{"formula": "AlCl2 adsorbed on Al/Ru-terminated RuAl(110)", "xc": "rev-vdW-DF2", "nearest-neighbour Al_ads–Ru_surf distance [Å]": 2.42, "shortest bond from adsorbate Al to surface Al [Å]": 2.86, "nearest-neighbour Cl_ads–Ru_surf distance [Å]": 2.56, "longest Al-Cl bond length in the adsorbate [Å]": 2.24}